Calculated properties

With DFT-r2SCAN, we obtain for CoSc3Si3 (C2/m) an elastic stiffness constant C44 of 94.1 GPa, an elastic stiffness constant C55 of 71.3 GPa, an elastic stiffness constant C66 of 88.6 GPa, an elastic stiffness constant C15 of -0.6 GPa, an elastic stiffness constant C25 of -0.2 GPa and an elastic stiffness constant C35 of 4.0 GPa.

With r²SCAN+rVV10, we obtain for Cl11Gd6Ir (C2/m) a chlorine 3p occupation number per atom of 5.4 and a chlorine 3p band centre (filled states only, valence band top at zero) of -5.60 eV.

Calculations on Ac2MoO8Sb (P-1) with r²SCAN+U yield a volume of 16 A^3/atom.

Calculations on Ca2LaS3 (Immm) with DFT-r2SCAN yield an absolute value of eQV_zz/h at the lanthanum nucleus of 8.41 MHz and a highest La NQR frequency of 1.77 MHz.

Calculations on LaCu2Ga2 (I4/mmm) with DFT-r2SCAN yield an Im ε_inter at ħω = 3 eV of 9.7 and an Im ε_inter at ħω = 5 eV of 9.6.

With r²SCAN+rVV10, we obtain for C15H13FN2O (C2) an electron band mass of 3.10 m_0.

Calculations on BaCuLaS3 (Pnma) with DFT-HSE06 yield a calculated minimum direct band gap of 2.12 eV and a calculated E_gap with SO coupling of 2.12 eV.

Calculations on F6NaRbSi (P312) with DFT-r2SCAN yield a ΔHf of -3.4 eV/atom.

Calculations on Mo2O9SbTb (C2/c) with DFT-r2SCAN (remark: 4f levels left out) yield a calculated minimum direct band gap of 3.50 eV, a calculated E_gap with SO coupling of 3.44 eV and a calculated Eg^dir (with SOC) of 3.49 eV.

Calculations on Mn2Nb2O7 (C2/m) with r²SCAN+U shifted to the HSE06 gap yield a refractive index for 589 nm light polarised parallel to the a-axis of 2.02, a RI (λ = 589 nm, ⊥ ab plane) of 2.09 and an index of refraction along b at a wavelength of 589 nm of 2.12.

Calculations on GaK6P5 (Pmmn) with r²SCAN+rVV10 shifted to the HSE06 gap yield a refractive index for 589 nm light polarised parallel to the a-axis of 2.23, an index of refraction along b at a wavelength of 589 nm of 2.44 and a refractive index n in the crystallographic c direction at λ = 589 nm of 3.05.

Calculations on LiTlSrBr4 (P21/m) with r²SCAN+rVV10 yield a NN Li–Br separation of 2.44 Å, a NN Sr–Br separation of 3.05 Å and a NN Tl–Br separation of 3.21 Å.

With DFT-r2SCAN, we obtain for CaPt(PO4)2 (P-3) a hole effective mass mh* in the (001) plane of 5.5 m_0 and a m*h,∥c of 3.2 m_0.

With DFT-r2SCAN, we obtain for MoNi3Zn2 (P4/mmm) an Im ε_inter at ħω = 0.5 eV of 69, an Im ε_inter at ħω = 0.75 eV of 55, an Im ε_inter at ħω = 1 eV of 46, an Im ε_inter at ħω = 1.25 eV of 32, an Im ε_inter at ħω = 1.5 eV of 28 and an Im ε_inter at ħω = 2 eV of 23.

With DFT-r2SCAN, we obtain for Al3Ca5Ga2Sn (P-6m2) a wavelength at the reflectance minimum of 600 nm and a reflectance at the dip minimum of 50 %.

Calculations on Ge3La4Ru (Pmm2) with DFT-r2SCAN yield a germanium 4s occupation number per atom of 1.4, a centre of gravity of the occupied Ge 4s states with respect to the Fermi energy of -8.29 eV, a germanium 4p occupation number per atom of 2.8 and a centre of gravity of the occupied Ge 4p states with respect to the Fermi energy of -2.30 eV.

Calculations on Ca2FeN2 (Pnma) with DFT-r2SCAN yield a volume of 16 A^3/atom.

With DFT-r2SCAN, we obtain for Al3Co (P4_2/mnm) a cobalt 3d occupation number per atom of 8.2, a centre of gravity of the occupied Co 3d states with respect to the Fermi energy of -2.35 eV, an aluminum 3p occupation number per atom of 2.1 and a centre of gravity of the occupied Al 3p states with respect to the Fermi energy of -4.21 eV.

Calculations on HfZrZn6 (P-6m2) with DFT-r2SCAN yield an electric field gradient Vzz at Hf of 10.5 ×10²¹ V/m², a Hf-site field-gradient asymmetry parameter of 0.00, an absolute value of eQV_zz/h at the hafnium nucleus of 856 MHz, a highest Hf NQR frequency of 183 MHz, an electric field gradient Vzz at Zr of 4.87 ×10²¹ V/m² and a Zr-site field-gradient asymmetry parameter of 0.00.

With DFT-r2SCAN, we obtain for BaIrZn3 (P4/nmm) a barium 5p occupation number per atom of 6.0, a centre of gravity of the occupied Ba 5p states with respect to the Fermi energy of -14.09 eV, an iridium 5d occupation number per atom of 8.7, a centre of gravity of the occupied Ir 5d states with respect to the Fermi energy of -2.40 eV, a zinc 3d occupation number per atom of 10 and a centre of gravity of the occupied Zn 3d states with respect to the Fermi energy of -6.92 eV.

With DFT-r2SCAN, we obtain for La2ScIr3Ge4 (P-4m2) a hyperbolic window width of 0.00 eV and a ⟨ε2^inter⟩ (800–2500 nm) of 30.

With r²SCAN+rVV10, we obtain for Au2Ba6Zn (Fmmm) an electric field gradient Vzz at Zn of 0.99 ×10²¹ V/m², a Zn-site field-gradient asymmetry parameter of 0.57, an absolute value of eQV_zz/h at the zinc nucleus of 2.91 MHz and a highest Zn NQR frequency of 0.826 MHz.

With DFT-r2SCAN, we obtain for BaSr2 (R-3m) a volume-normalized absorption cross section of a small nanosphere in water (400–700 nm) of 54 μm²/μm³ and a volume-normalized absorption cross section of a small nanosphere in water (700–1350 nm) of 9.8 μm²/μm³.

Calculations on Li5PS4F2 (Amm2) with DFT-r2SCAN yield an electron band mass of 0.74 m_0.